{"compound": "FeLa2BiO6", "space_group": "#148", "system": "-0.8% uniaxial strain along [1-100]", "method": "MACE-MPA-0 (machine-learned potential)", "energy relative to the unstrained cell [meV/atom]": 0.334, "uniaxial stress, positive in tension [GPa]": -0.900}
{"compound": "LaBiAl2O6", "space_group": "P4/mmm", "method": "DFT-PBEsol", "electron effective mass [m_e]": 0.41}
{"compound": "Au4Ag", "space_group": "#166", "method": "DFT-PBE", "formation energy [eV/atom]": -0.02}
{"compound": "lanthanum trifluoride", "space_group": "#62", "system": "+0.5% uniaxial strain along [100]", "method": "DFT-PBE", "lowest optical phonon at the zone centre (negative if imaginary) [cm⁻¹]": 75.12}